Calculated properties

Task: estimate the ωB97M-V/SMD//B3LYP-D4 result for the second transition state for In–Sb bond cleavage in In(OH)$_{2}$(H$_{2}$O)-SbH$_{2}$ (InSb cluster model) by HBr in aqueous solution (3 further explicit waters, etchant at 1 mol/L, its parts already together, direct path with no adduct; at this point: In-Br forms and In-Sb breaks).
Answer: In-Sb Wiberg bond order (bond to the leaving group) 0.59, intrinsic atomic orbital charge on the central In 1.36 e, intrinsic atomic orbital charge on the leaving Sb 0.58 e and In-Br Wiberg bond order (forming bond) 0.18

Q: What does ωB97M-V/SMD//B3LYP-D4 give for the first TS of the aqueous InCl$_{2}$(H$_{2}$O)-SbH$_{2}$ + HF reaction (In-Sb bond breaking, cluster model of InSb) (3 further explicit waters, etchant at 1 mol/L, a path on which the metal first binds the new group; at this point: In-F forms)?
A: The In-Sb Wiberg bond order (bond to the leaving group) is 0.98, the intrinsic atomic orbital charge on the central In is 0.96 e, the intrinsic atomic orbital charge on the leaving Sb is 0.15 e and the In-F Wiberg bond order (forming bond) is 0.14.